{"compound": "O vacancy whose neighbors include 2 N in place of 2 O, near the interface of a-SiO2 on a-InGaZnO4", "system": "depth in a-InGaZnO4 = 0.8 Å, relative to interface 1", "method": "TASK", "remark": "one site in one model; a metastable level in HSE06; involves a charge at which two N have bonded as N2 or its anion; includes a wider rearrangement of the stack; an unsure charge correction; the same calculation in HSE06 missed its lab check", "trap energy E_T − E_V for the +6/+5 transition, with respect to the a-InGaZnO4 valence band [eV]": 1.78, "trap energy E_T − E_V for the +5/+4 transition, with respect to the a-InGaZnO4 valence band [eV]": 2.43, "trap energy E_T − E_V for the +4/+3 transition, with respect to the a-InGaZnO4 valence band [eV]": 2.30, "trap energy E_T − E_V for the +3/+2 transition, with respect to the a-InGaZnO4 valence band [eV]": 1.22}
{"compound": "O_i point defect near the interface of a-HfO2 on a-InGaZnO4", "system": "interface 1, depth 0.0 Å (a-HfO2), coordinated by 2 O at charge +2 and by 1 Ga, 1 Hf, 1 Zn at charge -2", "method": "HSE06 hybrid DFT", "remark": "one site in one model; one charge is only metastable; the glass itself may hold the carrier; includes a wider rearrangement of the stack; the defect moves or rebonds away from this site; not converged with the cell's size; its depth differs with its charge; this method missed its lab check", "trap energy E_T − E_V for the -1/-2 transition, with respect to the a-InGaZnO4 valence band [eV]": 0.03, "(-1/-2) charge transition level below the CBM of amorphous InGaZnO4 [eV]": 2.59, "trap energy E_T − E_V for the -1/-2 transition, with respect to the a-HfO2 valence band [eV]": -0.24, "(-1/-2) charge transition level below the CBM of amorphous HfO2 [eV]": 5.79}
{"compound": "C on O's site with added H near the interface of amorphous Al2O3 on amorphous InGaZnO4", "system": "6.3 Å into the amorphous InGaZnO4 from interface 2", "method": "r2SCAN meta-GGA", "remark": "one site in one model; one charge is only metastable; the passivant doesn't stay bonded at the defect; the defect moves or rebonds away from this site; includes a wider rearrangement of the stack; an unsure charge correction; its depth differs with its charge; the same calculation in HSE06 missed its lab check", "trap energy E_T − E_V for the +7/+5 transition, with respect to the a-InGaZnO4 valence band [eV]": 3.54}